DFT results

When MnInBr3 in Pnma is calculated with r2SCAN+U+rVV10 and PBEsol+U, the frequency ω of the strongest infrared-active mode is 138 cm⁻¹, the absolute infrared intensity of the most intense band is 175 km/mol, the total IR intensity is 744 km/mol and the maximum polar-mode LO frequency ωLO is 213 cm⁻¹.

We ran r²SCAN on BiCu₃Se₄ (bismuth copper selenide) in Pmn2₁ and found that its bismuth phonon band centre is 80 cm⁻¹, its copper phonon band centre is 130 cm⁻¹ and its selenium phonon band centre is 138 cm⁻¹.